{"compound": "Sr₂SnZrO₆", "space_group": "Pmm2", "method": "HSE06@PBE", "calculated smallest direct gap [eV]": 4.762}
{"compound": "K₆Si₂O₇", "space_group": "P2₁/c", "system": "biaxial ε∥ = +1.5%, (100) plane", "method": "vdW-DF2", "calculated smallest direct gap [eV]": 3.440}
{"compound": "MgBrI", "space_group": "P3m1", "system": "+0.8% uniaxial strain parallel to [11-20]", "method": "GW (G₀W₀@PBE)", "calculated smallest direct gap [eV]": 4.843}
{"compound": "MgGeO2", "space_group": "Amm2", "method": "LDA", "calculated smallest direct gap [eV]": 1.375}
{"compound": "GeSi2O6", "space_group": "C2", "method": "WC", "calculated smallest direct gap [eV]": 4.743}
{"compound": "Pb₃SnS₄", "space_group": "P4/mmm", "system": "biaxial ε∥ = +0.8%, (110) plane", "method": "PBE0", "calculated smallest direct gap [eV]": 0.404}
{"compound": "InGaAl₂N₄", "space_group": "Cm", "system": "-2.4% uniaxial strain parallel to [010]", "method": "PBEsol", "calculated smallest direct gap [eV]": 1.737}
{"compound": "ordered Sr₀.₅Ca₀.₅F₂", "space_group": "P4/mmm", "method": "GW (G₀W₀@PBE)", "calculated smallest direct gap [eV]": 10.05}
{"compound": "BiTaF₈", "space_group": "Cmmm", "method": "PBE", "calculated smallest direct gap [eV]": 3.159}
{"compound": "cristobalite-type boron phosphate", "method": "r²SCAN0", "calculated smallest direct gap [eV]": 10.77}
{"compound": "ordered Ge₀.₆Si₀.₄", "space_group": "R3m", "system": "+3% biaxial strain in (100), no Poisson relaxation", "method": "HSE06", "remark": "doubtful: the step to a band edge, which was taken from another method's bands, may not hold here", "calculated smallest direct gap [eV]": 0.934}
{"compound": "Li₂GeWO₆", "space_group": "R-3", "system": "+3.6% biaxial strain in (10-10), no Poisson relaxation", "method": "HSE06@PBE", "calculated smallest direct gap [eV]": 4.227}